compound & symmetry & system & method & remark & result & measured \\
\hline
MoTlOCl$_{4}$ & C2 & freestanding sheet, 1-layer & r2SCAN+rVV10 & - & highest spin magnetic moment among all atomic sites 0.471 Bohr magnetons & - \\
Au$_{5}$Ag$_{4}$ & I4/mmm & - & GGA-PBEsol & - & density of states N(E) averaged over approximately E$_{F}$ ± 0.4 eV 0.273 states/eV per atom & - \\
CuPd$_{5}$Au$_{6}$In$_{4}$ & Fmmm & - & PET-OMAD-S (machine-learned potential) & - & transverse wave speed c$_{T}$ in a polycrystalline solid 1.646 km/s; elastic-constant Debye temperature T$_{D}$ 217.6 K & - \\
CoNi$_{2}$CuAl$_{4}$ & R$\bar{3}$m & Pd$_{Ni}$ center, site fraction 1/8 & GGA-PBEsol & - & substitution energy -0.25 eV & - \\
FeSN & Pmn21 & - & r²SCAN & - & ν$_{H}$ 0.189; longitudinal sound velocity v$_{l}$ (polycrystalline) 8.580 km/s; transverse wave speed c$_{T}$ in a polycrystalline solid 5.315 km/s; elastic-constant Debye temperature T$_{D}$ 802.7 K & - \\
aluminum (10$\bar{1}$0) & R$\bar{3}$m & slab thickness = 10.7 Å & r²SCAN & - & work function 4.21 eV & Al (Fm-3m): work function 4.24 eV (298 K, contact potential difference) \\
InRhCu$_{10}$ & Cm & - & DFT-LDA & doubtful: it includes the strain energy of another functional's geometry & formation energy per atom 0.03 eV atom⁻¹ & - \\
strontium metavanadate (110) & C2/m & slab thickness = 13.4 Å & r²SCAN & doubtful: the cells may differ in a second way, such as a distortion that only some of them made, so their differences needn't come from the stated change & electron affinity 4.17 eV & - \\
Fe$_{2}$AlB$_{2}$ & Cmmm & Ni$_{Fe}$ center, site fraction 1/10 & GGA-PBEsol & - & substitution energy 0.44 eV & - \\
TiIr5 & Cmmm & (100) surface, 7.6 Å film & HSE & - & calculated E$_{g}$ 0.00 eV & - \\
FeNiGe & P63/mmc & (11-20) surface, 8.0 Å film & GGA-PBEsol & not the ground state & surface energy per unit area 1.60 J/m2 & - \\
Ti$_{3}$S$_{5}$Te & P31m & - & r2SCAN+D3(BJ) & - & density of states N(E) averaged over approximately E$_{F}$ ± 0.4 eV 0.243 states/eV per atom & - \\
La2Pd3PtAgGa3 & Cm & - & PET-OMat-S (machine-learned potential) & - & arithmetic mean of the Voigt and Reuss shear moduli 13.15 GPa; Young's modulus (Voigt–Reuss–Hill average) 37.60 GPa; maximum zone-centre phonon frequency ω$_{max}$ of the modelled cell 234.0 cm-1; ΔH$_{mix}$ relative to La$_{2}$Pd$_{4}$AgGa$_{3}$ (P$\bar{4}$m2) and La$_{2}$Pt$_{4}$AgGa$_{3}$ (P$\bar{4}$m2) -3.374 meV/atom; ν$_{H}$ 0.430; longitudinal sound velocity v$_{l}$ (polycrystalline) 3.429 km/s & - \\
Ag3InSn2 & Cmcm & (010) surface, 12.8 Å film & HSE & doubtful & density of states N(E) averaged over approximately E$_{F}$ ± 0.2 eV 0.278 states/eV per atom & - \\
Li$_{3}$Tl$_{2}$Br$_{5}$ & C2/m & V$_{Br}^{×}$ center (site 1 of 3), 30-atom simulation cell & HSE & - & calculated maximum gap around the Fermi energy 2.749 eV; calculated gap between the highest occupied and lowest unoccupied levels 0.443 eV; total spin moment m$_{s}$ of the cell 1 Bohr magnetons; highest spin magnetic moment among all atomic sites 0.063 Bohr magnetons & - \\
manganese aluminum & Pm$\bar{3}$m & - & r2SCAN+rVV10 & - & net spin moment 1.58 μ_B/atom & - \\
Y$_{2}$Al$_{3}$Si$_{2}$ & C2/m & Ta$_{Y}$ center, site fraction 1/8 & HSE & - & density of states N(E) averaged over approximately E$_{F}$ ± 0.4 eV 0.229 states/eV per atom & - \\
Ba$_{2}$SrRu$_{3}$O$_{9}$ & R$\bar{3}$m & - & GGA-PBEsol & doubtful: the cell and its end members may not have kept one structure & ΔH$_{mix}$ relative to BaRuO$_{3}$ (R$\bar{3}$m) and SrRuO$_{3}$ (R$\bar{3}$m) 2.739 meV/atom & - \\
FrLiZnPo$_{2}$ & I$\bar{4}$m2 & S$_{Po}$ center, site fraction 1/10 & PET-MAD-S 1.6 (machine-learned potential) & - & substitution energy -0.94 eV & - \\
SrZn$_{2}$ (10$\bar{1}$0) & P6$_{3}$/mmc & slab thickness = 10.0 Å & HSE12s & - & work function 2.46 eV & - \\
TiAu$_{4}$Zn$_{3}$ & P4/mmm & Ni$_{Au}$ center, site fraction 1/16 & r²SCAN & - & density of states N(E) averaged over approximately E$_{F}$ ± 0.4 eV 0.475 states/eV per atom & - \\
Nb2Cu & - & (001) film, about 9 Å thick & r²SCAN & - & density of states N(E) averaged over approximately E$_{F}$ ± 0.2 eV 0.975 states/eV per atom & - \\
BaSrCoVO$_{6}$ & F$\bar{4}$3m & - & PBEsol+SOC & doubtful: the cell and its end members may not have kept one structure & ΔH$_{mix}$ relative to Sr$_{2}$CoVO$_{6}$ (Fm$\bar{3}$m) and Ba$_{2}$CoVO$_{6}$ (Fm$\bar{3}$m) 3.480 meV/atom & - \\
Mg2SiO4 & Fd-3m & Sr substituting for Mg, 1 in 8 & r²SCAN & - & calculated maximum gap around the Fermi energy 4.732 eV; calculated gap between the highest occupied and lowest unoccupied levels 4.732 eV & undoped Mg2SiO4 (forsterite, olivine, Pnma): band gap 8.8 eV (approximate) \\
B1 hafnium carbide & - & Pd$_{Hf}$ center, 12.5% Pd doping & TPSS & - & density of states N(E) averaged over approximately E$_{F}$ ± 0.4 eV 0.159 states/eV per atom & - \\
KZrF5 & Immm & (001) surface, 9.1 Å film & r2SCAN-L & - & electron affinity 3.20 eV & - \\
CaYZn$_{4}$ (100) & Immm & slab thickness = 6.6 Å & r2SCAN+SOC & - & surface energy per unit area 1.24 J/m2 & - \\
Nb$_{2}$MoNi (110) & P4/mmm & slab thickness = 6.8 Å & GGA-PBEsol & - & surface energy per unit area 2.51 J/m2 & - \\
Zr$_{3}$IrN & Cmcm & B$_{i}^{×}$ center, vs. pure elements, 30 atoms/cell & GGA-PBEsol & - & ΔE$_{f}$ 0.18 eV & - \\
TiSn$_{3}$S$_{5}$Se$_{3}$ & Pm & - & r2SCAN+D3(BJ) & - & lattice constant a 6.407 Å; b 3.662 Å; lattice parameter c 11.99 Å; interaxial angle β in the conventional cell 91.14 ° & - \\
Mg$_{2}$Pt$_{4}$AlSi$_{3}$ & P$\bar{4}$m2 & Si$_{Mg}^{×}$ center, vs. pure elements, 40 atoms/cell & HSE & doubtful: it includes the strain energy of another functional's geometry & ΔE$_{f}$ 2.49 eV & - \\
YNi$_{2}$Ge & P6$_{3}$/mmc & - & r2SCAN+rVV10 & - & density of states N(E) averaged over approximately E$_{F}$ ± 0.2 eV 0.594 states/eV per atom & - \\